Calculated properties

non-crystalline SiO2 with 4.1 surface OH groups per square nanometer, reaction [C6H4N3]* + Ru(tmm)(CO)3 → [C6H4N3]Ru(tmm)(CO)2* + CO (Ru(tmm)(CO)3 = tricarbonyl(trimethylenemethane)ruthenium) at a full inhibitor layer of benzotriazole (bound by benzotriazole + OH* → C6H4N3* + H2O; 2.1 per nm²), at a gas pressure of 10 Pa, in a 1.45 nm² simulation cell by transition-state theory on optB88-vdW//r2SCAN+rVV10 (remark: not checked against measurements; from a constrained structure, not a true saddle; one patch of a glass that a learned potential made; the slab has a lower form; the true top may be higher; with estimated vibrations) => activation energy for reaction out of the adsorbed state from the Arrhenius equation at 250 °C 1.14 eV, base-10 logarithm of the unimolecular rate constant from the adsorbed state in s⁻¹ at 250 °C 0.9, log10 of the reaction probability per surface collision at 250 °C -7.6